Calculated properties

Be₂GeN₄Si in Pmn2₁ by G0W0 with spin-orbit coupling → computed E_gap 6.50 eV
O₆V₃Y in C2/m by r2SCANh → computed minimum direct band gap 1.85 eV, mass density 4.72 g cm⁻³, energy relative to the most stable decomposition products 62 meV/atom
PbSn₇Te₈ in Pmmm by r2SCAN+rVV10 → magnetic moment per atom 0.00 μB per atom
P₄RaRh₂(321) surface in I4/mmm by r²SCAN → electron work function 3.70 eV
BaKLaO₅Si in Ima2 by r²SCAN → G 44 GPa, E 114 GPa
Cu2CdGe3S8 in R-3m by r²SCAN → mass density 4.22 g cm⁻³, energy relative to the most stable decomposition products 111 meV/atom, atomization energy per atom 3.50 eV per atom
Al₃MoSc₂(202̄5) surface in R3̄m by r²SCAN → surface energy per unit area 1.92 J m-2
WB in Pnma by r2SCAN, harmonic → r2SCAN-calculated lowest optical vibrational frequency at Γ (minus sign for imaginary modes) 95 cm^-1, highest zone-centre mode frequency from r²SCAN, neglecting LO–TO splitting 695 cm^-1, ω_min at cell-doubling q-points (r2SCAN, negative if imaginary) 37 cm^-1, largest imaginary phonon frequency (r2SCAN, given as negative, 0 if none) 0 cm^-1, maximum phonon energy ħω_max (r²SCAN) 710 cm^-1, r²SCAN mean phonon frequency 363 cm^-1